Calculations on a (0001) slab of Pd3Ni (approx. thickness 9 Å, Zn instead of the outermost Pd) with PBEsol yield an average DOS within approximately ±0.2 eV of the Fermi level of 0.710 states/eV per atom.